{"formula": "amorphous In-Ga-O with In:Ga = 3:1", "case": "In atom (bonded to 6 O; 2.56 Å from the defect) at interstitial H (charge +1; as a hydroxyl; nearest metals Ga at 2.3 Å, In at 2.6 Å, In at 2.8 Å, In at 3.0 Å and In at 3.0 Å)", "xc": "DFT (r2SCAN)", "remark": "such values missed their lab check, which had only other elements; a learned potential made the glass", "¹¹⁵In quadrupolar coupling constant C_Q [MHz]": -188, "quadrupolar asymmetry": 0.59}
{"formula": "Ta,N-codoped polar orthorhombic ZrO2 (Pca2₁) with Ta on 6.25% of cation sites and N on 3.12% of anion sites", "case": "unstressed, one Zr30Ta2O62N2 special quasi-random structure, single-domain, long axis labelled 1, positive 3 along the polarization relative to the fluorite parent phase", "xc": "DFT-LDA", "remark": "not checked against measurements", "stiffness matrix element C11 [GPa]": 405, "stiffness matrix element C22 [GPa]": 399, "stiffness matrix element C33 [GPa]": 385, "stiffness matrix element C23 [GPa]": 137, "stiffness matrix element C13 [GPa]": 129, "stiffness matrix element C12 [GPa]": 165}
{"formula": "bare Ru(0001) versus AlN(0001), with NH2 on three in four of the top Al atoms and NH3 on the rest", "case": "initial uptake of bis(ethylcyclopentadienyl)ruthenium after the inhibitor acetic acid (100 Pa; a layer with a one-molecule gap in each cell wherever it stays), precursor at 10 Pa", "xc": "transition-state theory on r2SCAN+rVV10 (no better than guessing on published processes)", "remark": "this method missed its lab check on sticking probabilities; first steps on ideal surfaces, not a film's selectivity; this approach missed its lab check on selectivity; uptake on AlN may be too low; uptake on Ru(0001) is rough", "log10 of the ratio of the uptake rate on Ru(0001) to that on AlN at 150 °C": 28.5, "log10 of the ratio of the uptake rate on Ru(0001) to that on AlN at 250 °C": 22.8, "log10 of the ratio of the uptake rate on Ru(0001) to that on AlN at 350 °C": 19.0}
{"formula": "gas-phase ion-pair formation e⁻ + Si(vinyl)Cl2 → SiCl2⁻ + C2H3⁺ + e⁻", "xc": "CCSD(T)//ωB97X-D3(BJ)", "remark": "not checked against measurements", "thermochemical threshold E_th(0 K) [eV]": 9.81}
{"formula": "nitrogen dangling bond backed by one aluminum and two gallium atoms in the vicinity of the Al2O3/Al0.25Ga0.75N(0001) interface", "case": "1.1 Å into the Al0.25Ga0.75N from interface 2, the N face, (000-1), of Al0.25Ga0.75N against Al2O3, total charge 0, reaction: N• + H2 → N-H + H", "xc": "LC-ωPBE", "remark": "one path at one site in one model; not checked against measurements", "energy of the final state with respect to the neutral dangling bond plus free H2 [eV]": 0.19, "asymptotic reaction energy (separated reactants to separated products) [eV]": -0.37}
{"formula": "inward diffusion of C at the Ta(110) surface", "case": "1.6 C atoms/nm², from its most stable site up to 2.15 Å deep to that 2.15 to 4.3 Å deep", "xc": "BEEF-vdW + harmonic transition-state theory on rescaled rev-vdW-DF2 geometries and vibrations", "rate constant at 200 °C expressed as log₁₀(k/s⁻¹)": -6.6, "rate constant at 300 °C expressed as log₁₀(k/s⁻¹)": -3.2, "rate constant at 400 °C expressed as log₁₀(k/s⁻¹)": -0.7}
{"formula": "amorphous SiO2 with 4.1 OH per nm²", "case": "reaction O-H* + HfCl4 → O-HfCl3* + HCl at a full inhibitor layer of benzotriazole (bound by benzotriazole + OH* → C6H4N3* + H2O; 2.1 per nm²), 1.45 nm² cell, gas at 10 Pa", "xc": "transition-state theory on HSE06-D3(BJ)//r2SCAN+rVV10", "remark": "not checked against measurements; one patch of a glass that a learned potential made; the slab has a lower form; with estimated vibrations", "log10 of the net rate per site in s⁻¹ at 150 °C, for this reaction in the absence of competing ones": 2.8, "log10 of the net rate per site in s⁻¹ at 250 °C, for this reaction in the absence of competing ones": 3.0, "log10 of the net rate per site in s⁻¹ at 350 °C, for this reaction in the absence of competing ones": 2.6}
{"formula": "aqueous conversion of [WO2(C2H4NO2)(OH)(H2O)] (distorted octahedral, singlet, ligand bound by 1 O on N and 1 carbonyl O, protonated at amide N) to [WO2(C2H4NO2)(OH)] (trigonal bipyramidal, singlet, ligand bound by 1 O on N and 1 carbonyl O, protonated at amide N)", "case": "balanced by liquid water; ligand, in any protonation state: acetohydroxamate", "xc": "PBE0-D3(BJ)/SMD//B3LYP-D4 with no outer waters", "remark": "not checked against measurements", "standard free energy change ΔG° at 25 °C [kJ/mol]": 3.6}
{"formula": "amorphous phase of In-Ga-Zn-O with 2:2:1 cation stoichiometry", "case": "O atom (bonded to 1 In, 2 Ga and 1 Zn at 1.86 to 2.24 Å), quenched sample no. 1, free of defects", "xc": "DFT (r2SCAN)", "remark": "such values missed their lab check; a learned potential made the glass", "NQCC C_Q for ¹⁷O [MHz]": 3.29, "quadrupolar asymmetry": 0.55}
{"formula": "CO overlayer on Ru(0001)", "case": "surface cell area 1.02 nm²", "xc": "optB88-vdW//rev-vdW-DF2", "average E_ads at 12.8 adsorbates/nm², negative for exothermic adsorption [eV]": -1.71, "average E_ads at 15.7 adsorbates/nm², negative for exothermic adsorption [eV]": -1.39}
{"formula": "fourth transition state in the aqueous cleavage of the Si-O bond of Si(OSiH3)F2-OSiH3 (a cluster model of SiO2) by water (helped by ethylenediamine)", "case": "3 further explicit waters, etchant at 1 mol/L, associative path; at this point: Si-O breaks", "xc": "B3LYP-D4/C-PCM", "Si–O distance to the leaving group [angstrom]": 2.329, "imaginary frequency (absolute value) [cm⁻¹]": 182}
{"formula": "a 4-layer stack of BN in Ab Ca Ab Bc stacking", "case": "sites lettered from the bottom, anions in capitals", "xc": "rev-vdW-DF2 with spin-orbit coupling", "remark": "not checked against measurements", "E_VBM relative to the top-surface vacuum level, at k = Γ + 0.98(K − Γ) [eV]": -5.810, "proportion of the valence-band-edge state localised in layer 1 from the bottom [%]": 5, "proportion of the valence-band-edge state localised in layer 2 from the bottom [%]": 93, "proportion of the valence-band-edge state localised in layer 3 from the bottom [%]": 2, "proportion of the valence-band-edge state localised in layer 4 from the bottom [%]": 0.00, "E_CBM(M) − E_vac (top side) [eV]": -1.577}
{"formula": "the reaction Ru(Me-amd)2(CO)2(g) + 2 SiH3Cl(g) → RuSi(s) + 2 CH3NCCH2(g) + SiCl2(g) + 2 HCN(g) + 2 CO(g) + 6 H2(g)", "case": "Me-amd: N,N'-dimethylacetamidinate", "xc": "rev-vdW-DF2", "remark": "this method missed its lab check, putting depositions too far uphill", "ZPE-uncorrected reaction energy (electronic energies only) [eV]": 8.91, "thermodynamic driving force as ΔG of reaction at 200 °C, each gas at 1 bar [eV]": 1.05, "thermodynamic driving force as ΔG of reaction at 300 °C, each gas at 1 bar [eV]": -0.33, "thermodynamic driving force as ΔG of reaction at 400 °C, each gas at 1 bar [eV]": -1.72}
{"formula": "gas-phase reaction TaCl4Br → TaCl4 + Br", "xc": "a collision-limit estimate on CCSD(T)//PBE0-D3(BJ)", "remark": "not checked against measurements", "log10 k_∞ (s⁻¹), upper bound, 200 °C": -14.3, "log10 k_∞ (s⁻¹), upper bound, 300 °C": -8.9, "log10 k_∞ (s⁻¹), upper bound, 400 °C": -5.1}
{"formula": "the gas-phase dissociative electron attachment e⁻ + Zr(allyl)Cl3 → ZrCl3⁻ + allyl", "xc": "PBE0-D3(BJ)//ωB97X-D3(BJ)", "remark": "not checked against measurements; a ground state's spin is unsure", "thermochemical threshold E_th(0 K) [eV]": 1.39}
{"formula": "S substituting for Co at the Σ5 (310)[001] symmetric tilt grain boundary in fluorite CoSi2", "case": "segregant areal density 1.12 nm^-2", "xc": "DFT (PBEsol)", "remark": "not checked against measurements; a lower structure may exist; a lower, rearranged form isn't counted", "most-stable-site segregation energy, bulk CoSi2 same-site reference, negative when bound [eV]": -0.41}
{"formula": "Al0.75Sc0.25N (wurtzite), Ga content 16.7% of cation sites", "case": "film orientation (0001), biaxial strain +2%, one Al28Sc12Ga8N48 SQS, switching path: uniform, via layered hexagonal", "xc": "DFT-LDA", "remark": "not checked against measurements", "polarization switching barrier [meV per formula unit]": 169.7, "energy of the switched state referenced to the as-built state, dopants staying on the same sites [meV per formula unit]": 4.1}
{"formula": "gaseous MoHF5⁺", "case": "doublet, rearranged, cation of: pentafluorohydridomolybdenum", "xc": "ωB97X-D3(BJ)", "R_Mo–H [angstrom]": 2.972, "distance between the closest pair of molybdenum and fluorine atoms [angstrom]": 1.768}
{"formula": "Mo6SbS8", "sg": "R-3", "case": "r2SCAN-relaxed structure", "xc": "LAK", "Fermi velocity averaged over the Fermi surface [×10⁵ m/s]": 1.90}
{"formula": "isolated neutral Ar–Ti atom pair", "case": "spin-polarized (unrestricted), lowest state found", "xc": "scalar-relativistic r2SCAN", "expectation value of S² at a separation of 0.2 Å": 2.02, "expectation value of S² at a separation of 0.25 Å": 0.00, "expectation value of S² at a separation of 0.3 Å": 0.00, "expectation value of S² at a separation of 0.35 Å": 0.00, "expectation value of S² at a separation of 0.4 Å": 2.00, "expectation value of S² at a separation of 0.45 Å": 2.00}
{"formula": "clean amorphous HfO2", "case": "reaction SiMe3(NMe2) → SiMe3* + NMe2* (SiMe3(NMe2) = (dimethylamino)trimethylsilane), 1.19 nm² supercell", "xc": "optB88-vdW//r2SCAN+rVV10", "remark": "r2SCAN+rVV10 missed its lab check on barriers; a lower path may exist; one patch of a glass that a learned potential made", "energy barrier with respect to the adsorbed state [eV]": 0.88, "ΔE‡ relative to the separated reactants [eV]": -0.89}
{"formula": "gaseous SiH2=NH", "case": "name: silanimine", "xc": "ωB97X-D3(BJ)", "total Hirshfeld charge of the SiH2 moiety [e]": 0.34, "total Hirshfeld charge of the NH moiety [e]": -0.34}
{"formula": "Si–C hydrolysis (cluster: Si(NH2)3-CH2SiH3, model for: SiCN, reagent and solvent: water)", "case": "associative reaction in pure water with 3 more waters included explicitly", "xc": "ωB97M-V/SMD//B3LYP-D4", "remark": "this method missed its lab check; probably overstates the barrier, as another protonated group would leave first", "largest free energy barrier at 25 °C measured from the reactants or any preceding on- or off-pathway minimum [kJ/mol]": 131.0, "log10 of the reaction rate per bond in 1/s from the Eyring equation for pure water at 25 °C": -10.2}
{"formula": "Si3N4 on polar-face Al0.25Ga0.75N", "case": "Si atom (bonded to 3 N at 1.86 to 2.04 Å; 0.0 Å from the defect's centre; 1.0 Å into the amorphous Si3N4 from the interface at the N face (000-1) of Al0.25Ga0.75N) at a Si dangling bond (backed by three N) (charge -1; 1.0 Å into the amorphous Si3N4 from the interface at the N face (000-1) of Al0.25Ga0.75N) in a stack", "xc": "hybrid DFT (HSE06)", "remark": "one small model of the interface", "ground-state intrinsic atomic orbital (IAO) charge on the silicon atom [e]": 0.65}
{"formula": "gaseous MoO2(acac)⁻", "case": "triplet, anion of: (acetylacetonato)dioxomolybdenum", "xc": "ωB97X-D3(BJ)", "remark": "a ground state's spin is unsure", "zero-point vibrational energy (ZPVE) [eV]": 3.190}
{"formula": "tetragonal P42/nmc HfO2 with Ge substituting 18.8% of the cations", "case": "fully relaxed Hf26Ge6O64 supercell, one special quasi-random structure", "xc": "r2SCAN+rVV10", "remark": "the tetragonal cell is distorted, and is tetragonal only on average", "effective coordination number of germanium": 4.8, "average bond distance of Ge to its bonded neighbors [angstrom]": 1.851, "effective coordination number of hafnium": 6.2, "average bond distance of Hf to its bonded neighbors [angstrom]": 2.110, "effective coordination number of oxygen": 2.7, "average bond distance of O to its bonded neighbors [angstrom]": 2.036}
{"formula": "amorphous In-Ga-Zn oxide (In:Ga:Zn = 5:1:6)", "case": "In atom (bonded to 5 O and 1 H; to 5 O without the defect; 1.90 Å from the defect) at interstitial H (charge -1; as H on metal; nearest metals In at 1.9 Å, In at 1.9 Å, In at 2.8 Å, Zn at 3.0 Å and Zn at 3.2 Å)", "xc": "DFT (r2SCAN)", "remark": "not checked against measurements; a learned potential made the glass; usually not the lowest form at this charge; without the cell's charged background, about 0.2 eV higher per unit of positive charge; with the core hole its sign may differ", "initial-state In 1s core-level shift (CLS) from the mean In binding energy in the defect-free film [eV]": -0.01, "change in the atom's initial-state In 1s binding energy on introducing the defect [eV]": -0.11}
{"formula": "GaN (wurtzite), B content 12.5% of cation sites", "case": "fully relaxed Ga42B6N48 supercell, one special quasi-random structure", "xc": "DFT-LDA", "remark": "the same calculation in r2SCAN+rVV10 missed its lab check", "electronic dielectric constant in the basal plane": 5.62, "ion-clamped dielectric constant parallel to c": 5.82}
{"formula": "MFM capacitor of tetragonal (P4mm) PbTiO3 (001) with its Rh-terminated RhAl(001) top and bottom electrodes shorted", "case": "single-domain TiO2-terminated slab, 17 cation layers thick, CsCl-type RhAl constrained to the slab's in-plane lattice, abrupt contacts", "xc": "LDA on r2SCAN+rVV10 geometries", "remark": "the same calculation in r2SCAN+rVV10 missed its lab check; the electrode is strained by up to 7.8%; carriers spilled into the film in r2SCAN+rVV10, so barriers and fields reflect a pinned band edge, not the interface; includes any change in the interface's bonding", "Δφ_Bn on switching P from pointing toward the electrode to pointing away from it [eV]": 0.91}
{"formula": "the gas-phase reaction GaF3(NH3) → GaF3 + NH3", "xc": "CCSD(T)//PBE0-D3(BJ)", "reaction enthalpy for bond cleavage at 298 K [kJ/mol]": 154.3}
{"formula": "gaseous Mo(NtBu)Br2⁺", "case": "doublet, cation of: dibromo(tert-butylimido)molybdenum", "xc": "ωB97X-D3(BJ)", "R_Mo–N [angstrom]": 1.652, "central atom–ligand distance d(Mo–Br) [angstrom]": 2.333, "bond angle ∠(Br–Mo–Br) [deg]": 118, "Br–Mo–N valence angle [deg]": 106}
{"formula": "electron-induced loss of a singly charged fluorine cation from gas-phase ScFCl2 leaving neutral ScCl2 and 2 free electrons", "xc": "PBE0-D3(BJ)//ωB97X-D3(BJ)", "remark": "not checked against measurements", "thermochemical threshold E_th(0 K) [eV]": 24.12}